Computed values

InTaS2Se2 (space group P2_1/c, monoclinic), (001) facet, 9.5 Å thick layer by PBEsol => conduction band minimum below the vacuum level 4.7 eV
SiC (space group P6_3/mmc, hexagonal), (10-10) facet, 7.4 Å thick layer by non-SCC DFTB (tight binding) => specific surface energy 1.5 J/m²; vs expt.: SiC (hexagonal, P63mc): mean surface energy = 3 J/m²
ZnS (space group R3m, rhombohedral), As_S (site 1 of 3), 1 in every 12 substituted by revPBE (remark: doubtful: the moment doesn't fit the electron count, so bands are partly filled on this k-mesh) => cell spin magnetic moment 0.556 μ_B, largest atomic spin magnetic moment 0.120 μ_B
WMo3S8 (space group P-6m2) by PBE+D3(BJ) => second-order elastic constant C13 11.03 GPa, second-order elastic constant C33 64.62 GPa, second-order elastic constant C44 21.03 GPa
WTe2, V_W^0 in a sheet, supercell of 36 atoms, under tungsten-rich conditions by PET-OMAD-S (machine-learned potential) => formation energy E_f 1.9 eV
PtPBr (space group P3m1, trigonal), nanosheet, 1-layer slab by PBE+D3(BJ) => average nearest-neighbor distance ⟨dNN⟩ 2.484 Å, vertical height h between the lowest and highest atoms 3.069 Å, unit-cell edge length a 3.484 Å
MoSSe (space group P-3m1, trigonal) by PBE+D3(BJ) => mean atomic volume 19 A^3/atom
ordered BiSbSe1.5TeS0.5 (space group Cm, monoclinic) by PBE+D3(BJ) => alloy formation enthalpy from the Cm parent compounds Bi2Sb2Se3Te3 and Bi2Sb2Se3S3 9.705 meV per atom